Calculated properties

## diamond(100)-(2×1), with one H on each dimer atom, after replacing 1.0 H per nm² by Br, removal of one surface atom as CBr(g), 1.01 nm² cell
RPBE//r²SCAN+rVV10 results
remark: not checked against measurements; an upper bound
energy cost of removal at the easiest site found, with any ligands abstracted from the surface: 8.17 eV

## HCl/anatase-TiO$_{2}$(001) (coverage 3.1 nm⁻², clean starting surface), removal of one surface atom as H2O(g), surface unit cell of 1.28 nm²
r²SCAN+rVV10 results
remark: not checked against measurements; a rebuilt layer, which a real surface needn't reach; an upper bound; the starting surface has a lower form
energy cost of removal at the easiest site found, with any ligands abstracted from the surface: 1.27 eV

## O-covered InP(110) at a coverage of 0.7 O atoms/nm², starting from the clean surface, removal of one surface atom as PO(g), surface unit cell of 1.47 nm²
r²SCAN+rVV10 results
remark: not checked against measurements; an upper bound; this coverage is unstable against its neighbours, or a lower structure was missed
energy cost of removal at the easiest site found, with any ligands abstracted from the surface: 3.34 eV

## initially clean GaAs(110) with 6.7 adsorbed HBr molecules per nm², removal of one surface atom as GaBr(g), surface unit cell of 1.35 nm²
r²SCAN+rVV10 results
remark: not checked against measurements; a rebuilt layer, which a real surface needn't reach; an upper bound
energy cost of removal at the easiest site found, with any ligands abstracted from the surface: 2.40 eV

## (2×2)-O/Ru(0001) (1/4 ML O, hcp) with an additional 15.9 F nm⁻² adsorbed, removal of one surface atom as RuOF4(g), surface unit cell of 1.01 nm²
r²SCAN+rVV10 results
remark: not checked against measurements; a rebuilt layer, which a real surface needn't reach; an upper bound
energy cost of removal at the easiest site found, with any ligands abstracted from the surface: 2.88 eV

## (2×1)-reconstructed Ge(100) with one Cl on every dimer atom after Cl→F exchange of 4.7 per nm², removal of one surface atom as GeF(g), surface unit cell of 1.28 nm²
RPBE//r²SCAN+rVV10 results
remark: not checked against measurements; an upper bound
energy cost of removal at the easiest site found, with any ligands abstracted from the surface: 3.08 eV

## initially bare 4H-SiC(11-20), after adsorbing 3.7 S per nm², removal of one surface atom as Si(g), 1.07 nm² cell
HSE06//r²SCAN+rVV10 results
remark: not checked against measurements; an upper bound
energy cost of removal at the easiest site found, with any ligands abstracted from the surface: 8.16 eV

## hydroxylated α-Al2O3(0001), with 15.3 bridging OH per nm², after replacing 5.1 OH per nm² by Br, removal of one surface atom as AlBr3(g), 1.37 nm² cell
RPBE//r²SCAN+rVV10 results
remark: not checked against measurements; a rebuilt layer, which a real surface needn't reach; an upper bound
energy cost of removal at the easiest site found, with any ligands abstracted from the surface: 0.97 eV

## H adsorbed on clean Rh(111), coverage 24.1 nm⁻², removal of one surface atom as RhH(g), surface unit cell of 0.75 nm²
RPBE//r²SCAN+rVV10 results
remark: not checked against measurements; a rebuilt layer, which a real surface needn't reach; an upper bound; r2SCAN+rVV10's magnetism here may be an artefact
energy cost of removal at the easiest site found, with any ligands abstracted from the surface: 4.16 eV

## tetragonal SrTiO$_{3}$(001) with SrO termination, initially bare, after uptake of 9.9 HF/nm², removal of one surface atom as TiF4(g), surface unit cell of 1.21 nm²
RPBE//r²SCAN+rVV10 results
remark: not checked against measurements; a rebuilt layer, which a real surface needn't reach; an upper bound
energy cost of removal at the easiest site found, with any ligands abstracted from the surface: 3.57 eV

## initially bare NiSi(010), in the setting Pnma, whose b is the shortest axis, after adsorbing 0.9 O per nm², removal of one surface atom as SiO(g), 1.13 nm² cell
r²SCAN+rVV10 results
remark: not checked against measurements; a rebuilt layer, which a real surface needn't reach; an upper bound; the starting surface has a lower form
energy cost of removal at the easiest site found, with any ligands abstracted from the surface: 4.33 eV

## initially bare NbN(100), after replacing 5.2 N per nm² by 3 F each, removal of one surface atom as NF3(g), 0.78 nm² cell
RPBE//r²SCAN+rVV10 results
remark: not checked against measurements; a rebuilt layer, which a real surface needn't reach; an upper bound; the slab may be too thin
energy cost of removal at the easiest site found, with any ligands abstracted from the surface: 12.74 eV

## F adsorbed on clean Ag(111), coverage 10.4 nm⁻², removal of one surface atom as Ag(g), surface unit cell of 0.86 nm²
r²SCAN+rVV10 results
remark: not checked against measurements; a rebuilt layer, which a real surface needn't reach; an upper bound
energy cost of removal at the easiest site found, with any ligands abstracted from the surface: 3.44 eV

## GaN (0001) face bearing NH$_{3}$ on one in four first-layer Ga atoms and NH$_{2}$ on all the others, once it has adsorbed 3.8 HF/nm², removal of one surface atom as NH3(g), surface unit cell of 1.05 nm²
HSE06//r²SCAN+rVV10 results
remark: not checked against measurements; an upper bound; the polar slab has an unscreened field
energy cost of removal at the easiest site found, with any ligands abstracted from the surface: 0.12 eV

## AlN (0001) face bearing NH$_{3}$ on one in four first-layer Al atoms and NH$_{2}$ on all the others, once it has adsorbed 6.0 HCl/nm², removal of one surface atom as AlCl3(g), surface unit cell of 1.00 nm²
HSE06//r²SCAN+rVV10 results
remark: not checked against measurements; an upper bound; the polar slab has an unscreened field
energy cost of removal at the easiest site found, with any ligands abstracted from the surface: 5.79 eV

## initially adsorbate-free β-Si$_{3}$N$_{4}$(0001) surface in a rearranged configuration, with N atoms replaced at an areal density of 2.0 nm⁻², each by 3 Br, removal of one surface atom as SiBr4(g), surface unit cell of 1.50 nm²
r²SCAN+rVV10 results
remark: not checked against measurements; a rebuilt layer, which a real surface needn't reach; an upper bound
energy cost of removal at the easiest site found, with any ligands abstracted from the surface: 9.57 eV